Calculated properties

La2Lu3MoSb2Y (space group P-6m2, no. 187) | r2SCAN | largest atomic moment: 0.31 μB | magnetisation: 0.01 T | size of the spin polarisation at Fermi level: 5 %
PdSb2 (space group Pa-3), (211) surface | r2SCAN | surface energy: 0.8 J/m²
potassium magnesium chloride K2MgCl4 (space group Fd-3m, no. 227) | r2SCAN+rVV10 | net magnetic moment: 0.0 μB per atom
sodium tantalum tungsten oxide NaTaW3O12 (space group C2/c, no. 15) | SCAN | formation energy: -2.4 eV per atom
Hf2Ti4AuC4Cl3 (space group C2/m) | PBEsol | volume: 14 Å³ per atom
rubidium gadolinium hafnium oxide RbGdHfO4 (space group P-421m, no. 113) | r2SCAN (remark: the magnetic order is undecided) | net magnetic moment: 0.0 μB per atom
B2KO6TlZn2 (space group P-1, no. 2) | r2SCAN | formation energy: -2.0 eV per atom
scheelite-type yttrium orthoarsenate | r2SCAN | net magnetic moment: 0.0 μB per atom
intermetallic CaIrAl2 (space group Cmcm, no. 63) | r2SCAN | formation energy: -0.8 eV per atom
magnesium aluminum boride Mg2AlB5 (space group R-3m, no. 166), (0001) slab, slab: large | RPBE | adsorption energy of Cl by RPBE: -1.02 eV | adsorption energy of OH by RPBE: -0.81 eV | adsorption energy of Cl less that of OH by RPBE: -0.21 eV
strontium iridium phosphide SrIr2P2 (space group P3221, no. 154) | r2SCAN+rVV10 | density: 9.63 g/cm³ | energy above competing phases: -96 meV/atom | cohesive energy: 5.86 eV/atom
N3O3Rb2Zr4 (space group P3m1, no. 156) | r2SCAN | formation energy: -2.2 eV per atom
MoOsB4 (space group P-6m2), (20-21) surface | r2SCAN | surface energy: 3.0 J/m²
intermetallic Co4IrPt4 (space group C2/m, no. 12) | r2SCAN | largest atomic moment: 2.21 μB | magnetisation: 1.00 T | size of the spin polarisation at Fermi level: 50 % | lead of parallel spins over the best other order: 44 meV per magnetic atom
ThMo2 (space group Fd-3m) | PBEsol | bulk modulus: 156 GPa
AgMo3O10 (space group P2/c) | HSE06 | calculated least direct gap: 2.66 eV | density: 4.62 g/cm³ | energy above competing phases: 59 meV/atom